Calculated properties

compound  space group  theory  remark  magnetization M [μB per atom]
Li2O8P2V  P2_1/c  r²SCAN+U  -  0.00
Cs2F6KTl  Fm-3m  r2SCAN meta-GGA  -  0.00
Li2PbS4Sn  I-42m  r²SCAN+rVV10  -  0.00
Ba2BiIn13Te2  Cmcm  r2SCAN meta-GGA  -  0.00
B3Dy3Na2O10  Cm  r2SCAN meta-GGA  4f moments left out  0.00
CaO3Si  I4/mcm  r2SCAN meta-GGA  -  0.00
ScRh2Sb  I4/mmm  r2SCAN meta-GGA  -  0.00
Ga2PbS6Si  P1  r²SCAN+rVV10  -  0.00
B8MgO6  C2/m  r2SCAN meta-GGA  -  0.00
As2Cl4Ge2Se  Imm2  r²SCAN+D4  -  0.00
BaH4I4Sr3  Pmm2  r²SCAN+rVV10  -  0.00
Ag3Se4TiTl  P-43m  r²SCAN+rVV10  -  0.00